Simulation summary

compound, symmetry, system, theory, remark, substitution energy [eV]
ScCu2Si, Cmcm, "Sb substituting for Si, 1 in 8", vdW-DF2, doubtful: it includes the strain energy of another functional's geometry, 0.4
VNbSb4, "Cm, No. 8", "Ti_Nb defect, on 1 of 6 sublattice sites", r²SCAN, -, -0.2
K3H2GeNO3, P-1, "Sb substituting for Ge, 1 in 4", r2SCAN+D3(BJ), doubtful: it includes the strain energy of another functional's geometry, 2.6
OsOCl2, Immm, "N substituting for O, 1 in 9", HSE06+D3(BJ), doubtful, 1.6
Bi2Sn6Pd, "P31m, No. 157", "Cd_Bi defect, on 1 of 6 sublattice sites", PET-OMat-S (machine-learned potential), -, -0.1
RuN2, Pnnm, "V substituting for Ru, 1 in 8", MS-PBEl, doubtful: it includes the strain energy of another functional's geometry, -1.7
Y2Pd4GaSn3, C222, "Cu substituting for Pd (site 2 of 3), 1 in 12", r2SCAN+SOC, doubtful: it includes the strain energy of another functional's geometry, 0.8
LaPd2GeSb, Cmme, "Sn substituting for Ge, 1 in 6", HSE, -, 0.1
Ga6NiCa, "P4/mmm, No. 123", "Cd_Ga defect (5-fold site), on 1 of 24 sublattice sites", r2SCAN+rVV10, doubtful: it includes the strain energy of another functional's geometry, 0.7
Heusler Co2MnSi, -, "Hf_Co defect, on 1 of 16 sublattice sites", HSE, doubtful: it includes the strain energy of another functional's geometry, 1.9
AuIn2, Fm-3m, "Ti substituting for In, 1 in 16", r²SCAN, doubtful, 0.3
HgCd2MgTe4, "I-42m, No. 121", "Ga_Hg defect, on 1 of 4 sublattice sites", LDA, doubtful: it includes the strain energy of another functional's geometry, 0.4
wurtz-kesterite ZnLi2GeSe4, -, "Br_Se defect (site 3 of 4), on 1 of 16 sublattice sites", r2SCAN+rVV10, -, 0.1
Al2Ga5Sb7, "I-4m2, No. 119", "As_Sb defect (site 4 of 4), on 1 of 14 sublattice sites", N12, doubtful: it includes the strain energy of another functional's geometry, -0.2
Cu2AgSbTe4, "I-42m, No. 121", "As_Te defect, on 1 of 20 sublattice sites", HSE, -, 1.0
SnTa3, "Pm-3n, No. 223", "Mn_Sn defect, on 1 of 8 sublattice sites", TM, doubtful: it includes the strain energy of another functional's geometry, 0.9
Pb2KRbI6, "R3, No. 146", "Se_I defect (site 1 of 2), on 1 of 18 sublattice sites", r²SCAN, -, 2.0
SbAsS3, Pnma, "Bi substituting for Sb, 1 in 8", LDA, doubtful: it includes the strain energy of another functional's geometry, 0.0
Ni7Cr, "Fm-3m, No. 225", "Co_Ni defect (next to 12 Ni), on 1 of 28 sublattice sites", r2SCAN+rVV10, doubtful: it includes the strain energy of another functional's geometry, -0.2
Zn3NiZr, "P-1, No. 2", "Al_Zn defect (6-fold site), on 1 of 18 sublattice sites", PET-OMAD-S (machine-learned potential), -, -0.4
Ga4CoCa, "P21/m, No. 11", "Ni_Co defect, on 1 of 4 sublattice sites", r2SCAN+rVV10, -, -0.7
L10 CuAu, "P4/mmm, No. 123", "Li_Au defect, on 1 of 16 sublattice sites", HSE, -, -0.5
Au7Ag5, C2/m, "Pb substituting for Ag (next to 5 Ag and 7 Au), 1 in 15", r2SCAN+SOC, doubtful: it includes the strain energy of another functional's geometry, 0.7
cubic magnesium peroxide, -, "Ge_Mg defect, on 1 of 16 sublattice sites", rev-vdW-DF2, doubtful: it includes the strain energy of another functional's geometry, 4.8